Computed values

| compound | space group | case | method | remark | result |
|---|---|---|---|---|---|
| rubidium graphite (RbC₈) | #191 | - | MACE-MPA-0 (machine-learned potential) | - | atomic volume 14 Å^3/atom |
| beta-MoB2 | R-3m | - | DFT-PBEsol | - | electronic density of states near the Fermi level (within about 0.4 eV) 0.291 states/eV per atom |
| Hf1 O8 Ti2 Zr1 | #8 | point defect Vac_{O}⁰ (site 2 of 8), 36-atom simulation cell, with respect to the elemental phases | r²SCAN+D3(BJ) | doubtful: it includes the strain energy of another functional's geometry | E_form 6.1 eV |
| titanium digermanide (TiGe₂) | - | slab cut parallel to the (010) plane, ca. 11 Å thick, outermost germanium exchanged for aluminum | DFT-PBEsol | - | electronic density of states near the Fermi level (within about 0.2 eV) 0.696 states/eV per atom |
| lithium indium oxide (LiInO₂) | #166 | (11-20) surface, film thickness 9.5 Å | DFT (LDA) | - | ionization potential 5.8 eV |
| HfTiGe2Si2 | F222 | (110) surface, 8.7 Å film | DFT-PBEsol | doubtful: it includes the strain energy of another functional's geometry | surface energy σ 2.1 J/m2 |
| Al5P3As2 | R3m | - | DFT-PBEsol | - | enthalpy of formation -0.5 eV/atom |
| B1 In1 P2 | #160 | point defect Vac_{In}⁰, 28-atom simulation cell, with respect to the elemental phases | DFT-PBE | doubtful: it includes the strain energy of another functional's geometry | E_form -0.9 eV |